Calculations on Bi substituting for Zn (6-fold site) in Zn2TiO4 (space group P4322) (1 in 8) with HSE06 hybrid DFT (remark: doubtful: the cell isn't fully relaxed) yield a computed largest spacing between adjacent energy levels near the Fermi level of 1.456 eV, a computed E_LUMO − E_HOMO of 1.456 eV, a net spin magnetic moment per cell of 1 μ_B and a largest atomic spin magnetic moment of 0.736 μ_B. Experiment gives undoped Zn2TiO4 (cubic inverse spinel, Fd-3m) an optical gap of 3.56 eV (direct Tauc plot, phase assigned within multiphase powder, diffuse reflectance Tauc plot).
Calculations on the (11-20) surface of SrCu (space group R-3m) (6.4 Å film) with r2SCAN meta-GGA yield a work function φ of 2.9 eV.
With DFT (PBEsol), we obtain for a (001) film of CaPdIn2 (about 8 Å thick) a density of states within about 0.2 eV of the Fermi energy of 0.689 states/eV per atom.
With r2SCAN+D3(BJ)-ATM, we obtain for V substituting for Cd (site 2 of 2) in MgCd2Hg2Te5 (space group Cm) (1 in 6) a net spin magnetic moment per cell of 3 μ_B and a largest atomic spin magnetic moment of 2.642 μ_B.
With r2SCAN meta-GGA, we obtain for the Pd4Ag5(001) surface (space group I4/mmm) (d_slab = 4.0 Å) a computed E_g of 0.0 eV.
Calculations on the (100) surface of Mg2HgZn2Te5 (space group Imm2) (6.7 Å film) with HSE06 hybrid DFT yield a computed E_g^dir of 2.522 eV.
With HSE06 hybrid DFT, we obtain for a neutral magnesium-site vacancy (11-fold site) in Mg5RhAg (space group P4/mmm) (supercell of 28 atoms) a density of states within about 0.4 eV of the Fermi energy of 0.333 states/eV per atom.
With DFT (PBEsol), we obtain for the Hf4Ru5Sn(101) surface (space group P4/mmm) (d_slab = 9.5 Å) a γ_surf of 2.9 J/m^2.